DFT results

CrB4 (chromium boride) (Pnnm) by r²SCAN => 0 K compliance matrix element S11 1.84 1/TPa, 0 K compliance matrix element S22 1.13 1/TPa, 0 K compliance matrix element S33 2.14 1/TPa, 0 K compliance matrix element S12 -0.09 1/TPa, 0 K compliance matrix element S13 -0.36 1/TPa, 0 K compliance matrix element S23 -0.20 1/TPa
AgGaCr4Se8 (silver gallium chromium selenide) (F-43m), T = 300 K by r²SCAN => median mean free path of heat-carrying phonons 120 nm, median group speed of heat-conducting phonon modes 2.1 km/s, median τ of heat-carrying phonons 39 ps
CuAlGeS4 (I-4) by r²SCAN (remark: signs depend on the cell's orientation) => d14 -1.6 pC/N, d15 2.0 pC/N, d31 1.6 pC/N, d36 -4.6 pC/N
ordered MgTe0.2Se0.8 (P3m1) by r²SCAN+rVV10 and r²SCAN => maximum longitudinal piezoelectric stress coefficient 0.47 C/m², maximum longitudinal piezoelectric strain coefficient 11.3 pC/N, largest piezoelectric shear constant d 15.4 pC/N, magnitude of the hydrostatic piezoelectric coefficient dh 1.1 pC/N, largest longitudinal piezoelectric voltage constant 157 mV m/N, highest electromechanical coupling constant K² (thickness mode) 4.6 %
anti-CdCl2-type Cs2O (R-3m), electrons by HSE06+SOC => Seebeck coefficient at 900 K and a carrier concentration of 1e+18 cm⁻³ -514 μV K⁻¹, Seebeck coefficient at 900 K and a carrier concentration of 1e+19 cm⁻³ -318 μV K⁻¹, Seebeck coefficient at 900 K and a carrier concentration of 1e+20 cm⁻³ -140 μV K⁻¹
In2TeO6 (P321) by r²SCAN => Kurtz–Perry effective second-harmonic generation coefficient dKP 0.19 pm/V, max. d_SHG (all polarizations parallel) 0.27 pm/V, Miller's delta 0.007 pm/V
Ca2Mn(PO4)2·2H2O (P-1) by r²SCAN+U => H a-axis RMS displacement at 298 K 0.149 Å, b-axis RMS displacement of H at 298 K 0.163 Å, √⟨u_c²⟩ of H at 298 K 0.142 Å, P a-axis RMS displacement at 298 K 0.069 Å, b-axis RMS displacement of P at 298 K 0.076 Å, √⟨u_c²⟩ of P at 298 K 0.071 Å
Sr2MnHfO6 (strontium manganese hafnium oxide) (I4/m), T = 300 K by r²SCAN+U => lattice thermal conductivity κL 4.2 W/(m K), monoisotopic lattice thermal conductivity 4.2 W/(m K), lattice thermal conductivity at a grain size of 100 nm 3.8 W/(m K), lattice contribution to the thermal diffusivity 1.6 mm²/s, volumetric specific heat at constant volume 2.69 MJ/(m³ K), heat-capacity-weighted anharmonic phonon linewidth as a percentage of frequency 2.7
I-Cu2WSe4 by r²SCAN+rVV10 and r²SCAN => frequency of the strongest IR mode 301 cm^-1, intensity of the strongest infrared line 189 km/mol, summed IR intensity ΣI_IR 229 km/mol, highest LO frequency of the IR-active modes 308 cm^-1
BiMgZnO4 (bismuth magnesium zinc oxide) (Imma) by r²SCAN (remark: has imaginary modes; without LO-TO splitting) => highest phonon wavenumber at q = 0 (without LO–TO splitting) 552 cm^-1
Ti3B4 (titanium boride) (Immm) by HSE06+SOC => undoped electrical conductivity over relaxation time at 300 K 410 ×10¹⁸ per Ω m s, undoped electrical conductivity over relaxation time at 600 K 410 ×10¹⁸ per Ω m s, undoped electrical conductivity over relaxation time at 900 K 410 ×10¹⁸ per Ω m s
BaRh2Si9 (barium rhodium silicide) (C2/c) by HSE06+SOC => undoped Seebeck coefficient at 300 K in the density-of-states scattering model 252 μV K⁻¹, undoped Seebeck coefficient at 600 K in the density-of-states scattering model 14 μV K⁻¹, undoped Seebeck coefficient at 900 K in the density-of-states scattering model -64 μV K⁻¹
SnBrCl (Pnma), positive charge carriers (holes) by HSE06+SOC => Seebeck coefficient at 600 K and a carrier concentration of 1e+18 cm⁻³ 744 μV K⁻¹, Seebeck coefficient at 600 K and a carrier concentration of 1e+19 cm⁻³ 546 μV K⁻¹, Seebeck coefficient at 600 K and a carrier concentration of 1e+20 cm⁻³ 348 μV K⁻¹, Seebeck coefficient at 600 K and a carrier concentration of 1e+21 cm⁻³ 157 μV K⁻¹
ordered In0.125Ga0.875As (F-43m), free carriers (electrons) by HSE06+SOC => Seebeck coefficient at 300 K and a carrier concentration of 1e+18 cm⁻³ -152 μV K⁻¹, Seebeck coefficient at 300 K and a carrier concentration of 1e+19 cm⁻³ -46 μV K⁻¹
Ag3MnS4 (silver manganese sulfide) (I-42m) by r²SCAN => average self-force constant of Ag 53 N/m, average self-force constant of Mn 241 N/m, average self-force constant of S 108 N/m
3R-CaSi2 by r²SCAN => per-axis rms displacement of Ca atoms from equilibrium at 0 K 0.051 Å, per-axis rms displacement of Si atoms from equilibrium at 0 K 0.051 Å
SrCa(O2)2 (C2/m), holes by r²SCAN+SOC => Seebeck coefficient at 600 K and a carrier concentration of 1e+18 cm⁻³ 798 μV K⁻¹, Seebeck coefficient at 600 K and a carrier concentration of 1e+19 cm⁻³ 600 μV K⁻¹, Seebeck coefficient at 600 K and a carrier concentration of 1e+20 cm⁻³ 402 μV K⁻¹, Seebeck coefficient at 600 K and a carrier concentration of 1e+21 cm⁻³ 208 μV K⁻¹
K-Cd-Pb compound K2CdPb (Cmcm), free carriers (electrons) by HSE06+SOC => Seebeck coefficient at 300 K and a carrier concentration of 1e+18 cm⁻³ -477 μV K⁻¹, Seebeck coefficient at 300 K and a carrier concentration of 1e+19 cm⁻³ -284 μV K⁻¹, Seebeck coefficient at 300 K and a carrier concentration of 1e+20 cm⁻³ -114 μV K⁻¹, Seebeck coefficient at 300 K and a carrier concentration of 1e+21 cm⁻³ -39 μV K⁻¹
BaLuCuFeO5 (P4mm) by r²SCAN+U (remark: without LO-TO splitting) => highest phonon wavenumber at q = 0 (without LO–TO splitting) 626 cm^-1
ordered Hg0.75Cd0.25Te (P-43m) by r²SCAN+rVV10 => dω_max/dP 6.8 cm-1/GPa, mode Grüneisen parameter of the highest-frequency phonon 2.00, lowest mode gamma of vibrations at 50 cm-1 or higher 1.5, volumetric elastic modulus 43 GPa
ScSbS3 (P21/m), at 300 K by r²SCAN+rVV10 => κph ∥ a 5.6 W/(m K), phonon thermal conductivity along b 8.8 W/(m K), lattice thermal conductivity along the c axis 1.3 W/(m K)
TiTa(PO4)3 (R3c), free carriers (electrons) by HSE06+SOC (remark: The electrons are so heavy that they may hop rather than move in bands, which the calculation assumes) => Seebeck coefficient at 900 K and a carrier concentration of 1e+18 cm⁻³ -828 μV K⁻¹, Seebeck coefficient at 900 K and a carrier concentration of 1e+19 cm⁻³ -630 μV K⁻¹, Seebeck coefficient at 900 K and a carrier concentration of 1e+20 cm⁻³ -431 μV K⁻¹, Seebeck coefficient at 900 K and a carrier concentration of 1e+21 cm⁻³ -231 μV K⁻¹
Cu2CdGeS4 (I-42m), positive charge carriers (holes) by r²SCAN+SOC (remark: The undoped crystal's own electrons and holes change the coefficient by 10 μV/K or more up to 10¹⁹ per cm³ at 900 K, and the second set's often at heavier doping and lower temperature too. Those values hang on the gap, and on giving electrons and holes the same relaxation time. r2SCAN usually makes a gap too narrow. HSE06 gives these bands a gap of 1.60 eV) => Seebeck coefficient at 300 K and a carrier concentration of 1e+18 cm⁻³ 600 μV K⁻¹, Seebeck coefficient at 300 K and a carrier concentration of 1e+19 cm⁻³ 404 μV K⁻¹, Seebeck coefficient at 300 K and a carrier concentration of 1e+20 cm⁻³ 224 μV K⁻¹, Seebeck coefficient at 300 K and a carrier concentration of 1e+21 cm⁻³ 78 μV K⁻¹
BaAg2SnSeS3 (P1) by r²SCAN+SOC (remark: The undoped crystal's own electrons and holes change the coefficient by 10 μV/K or more up to 10¹⁸ per cm³ at 900 K, and the second set's often at heavier doping and lower temperature too. Those values hang on the gap, and on giving electrons and holes the same relaxation time. r2SCAN usually makes a gap too narrow. HSE06 gives these bands a gap of 1.21 eV) => 600 K intrinsic carrier concentration 2.6e+16 cm⁻³, 900 K intrinsic carrier concentration 4.7e+17 cm⁻³